Calculated properties

orthorhombic BaSrZnTe3 (Pnma); r2SCAN; net magnetization 0.00 μB/atom
tetragonal Pd5TlGe (P4/mmm); r2SCAN; net magnetization 0.00 μB/atom